First-principles data

| formula | symmetry | case | lab value | method | remark | result |
|---|---|---|---|---|---|---|
| HfCu<sub>6</sub>Ga | P4/mmm, tetragonal | - | - | WC | - | density of states within about 0.2 eV of the Fermi level 0.519 states/eV per atom |
| CaHOI | P6<sub>3</sub>mc, hexagonal | at a pressure of 1.5 GPa | - | r2SCAN | - | volume 19.2 Å³/atom |
| MgHg<sub>2</sub>MnTe<sub>4</sub> | P-4m2, tetragonal | - | - | HISS | not the ground state | lowest optical phonon at the zone centre (negative if imaginary) 25.13 cm⁻¹ |
| In<sub>2</sub>GaAs<sub>3</sub> | P3m1, trigonal | using the In<sub>2</sub>GaP<sub>3</sub> cell parameters | - | r2SCAN | - | mean distance to the nearest neighbour 2.461 Å; mean distance from the As site to its 4 nearest neighbours 2.497 Å |
| SnPb<sub>2</sub>SSe<sub>2</sub> | P-3m1, trigonal | - | - | HSE06 | - | calculated band gap 0.44 eV |
| Cd<sub>2</sub>Hg<sub>3</sub>ZnS<sub>6</sub> | Cm, monoclinic | - | - | r2SCAN | - | volume 24.6 Å³/atom |
| MgBiO3 | R-3 | +2% biaxial strain in the (10-10) plane | - | HISS | - | lowest optical phonon at the zone centre (negative if imaginary) 95.97 cm⁻¹ |
| Al2Te3 | I41md | - | Al2Te3 (phase not stated): band gap = 2.5 eV | HSE06 | - | calculated band gap 2.32 eV |
| Pd<sub>5</sub>Al<sub>7</sub> | I4mm, tetragonal | - | - | PBEsol | - | bulk modulus 129 GPa |
| L10 NiPt | P4/mmm, tetragonal | - | - | HSE06 | - | lowest optical phonon at the zone centre (negative if imaginary) 163.2 cm⁻¹ |
| LaH<sub>2</sub>I | P-3m1, trigonal | - | - | LDA | - | elastic constant C13 9.21 GPa; elastic constant C33 42.99 GPa; elastic constant C44 8.53 GPa; Poisson's ratio (Hill average) 0.262 |
| Nb<sub>3</sub>Au<sub>2</sub> | I4/mmm, tetragonal | +3% strain applied along the [100] axis | - | OFR2 | - | density of states within about 0.2 eV of the Fermi level 0.668 states/eV per atom; energy relative to the unstrained cell 5.933 meV/atom; uniaxial stress, positive in tension 3.592 GPa |
| Cu<sub>7</sub>Ge | Fm-3m, cubic | shear strain of +1.5% between the [110] and [001] directions | - | r2SCAN | - | phonon-limited resistivity at 300 K 6.3 μΩ cm |
| Zn2SeCl2 | C2/m | - | - | HSE06+D3(BJ) | - | volume 19.9 Å³/atom |
| LiHgBiF<sub>6</sub> | P3, trigonal | - | - | SevenNet-l3i5 (machine-learned potential) | without LO-TO splitting | top optical phonon 420 cm-1 |
| Ta2ZrC3 | Immm | - | - | SG4 | - | volume 11.4 Å³/atom |